Task: estimate the a calculation of effective masses (r2SCAN on HSE06's structure, without spin-orbit coupling) result for trigonal Ca2H2O (P-3m1).
Answer: density-of-states mass of the electrons 2.07 mₑ, density-of-states mass of the holes 0.65 mₑ, mean hole mass 0.65 mₑ, electrons' least distance to the next band, among the states near their edge 2.75 eV, electron mass in the lightest direction 0.84 mₑ and electron mass in the heaviest direction 0.87 mₑ

Q: What does HSE06, on the structure from r2SCAN+U give for monoclinic Na3SrFe2(PO4)3 (C2/c)?
A: The electronic permittivity is 2.69.